DFT results

Crystal & Symmetry & System & Method & Remark & Result \\
\hline
fluorinated anatase TiO2(101) carrying 10.3 F/nm² & - & reaction Ti* + 4 F* + 4 SiI4(g) → Ti vacancy + TiI4(g) + 4 SiFI3(g) at a top Ti atom (originally bonded to 4 O and 2 F), in-plane supercell area: 1.16 nm2 & r²SCAN+rVV10 & this method missed its lab check on which materials etch & overall energy of reaction per atom etched 2.47 eV \\
Al4Sb3As & P-43m & substitutional In impurity at the Al site, ordered alloy & DD-RSH-CAM & - & only stable charge state 0.00 e \\